Simulation summary

- tetragonal intermetallic Mg6AgGa (I4/mmm): r²SCAN unscreened intraband plasma energy 7.08 eV, lowest unscreened intraband plasma energy over electric-field directions 6.95 eV, lowest plasmon energy 11.24 eV, LSPR quality factor −ε′/ε″ (λ = 633 nm) 2.1, solar absorptance αs (opaque) 14 %, visible light transmittance of a 10 nm film 19 %